First-principles data

Compound & System & Theory & Remark & Isotropic part of the ¹¹⁵In hyperfine tensor [MHz] & ¹¹⁵In A-tensor principal value (smallest by absolute value) [MHz] & Second-strongest principal hyperfine coupling to the indium-115 nucleus [MHz] & Strongest principal hyperfine coupling to the indium-115 nucleus [MHz] \\
\hline
low-density non-crystalline InGaZnO₄ (mass density 5.53 g/cm³) & In atom (neighbours O at 2.03, 2.09, 2.21 and 2.22 Å; nearest metal In at 3.04 Å; 2.26 Å from the defect) at an O vacancy (charge +1; the missing O was bonded to 4 In; nearest metals In at 2.2 Å, In at 2.3 Å, In at 2.5 Å, In at 2.5 Å and Ga at 3.5 Å) & LAK on r²SCAN geometries & not checked against measurements; a learned potential made the glass; the isotropic part lacks core polarization; this form is never the stable one in HSE06 & 1492 & 1438 & 1444 & 1594 \\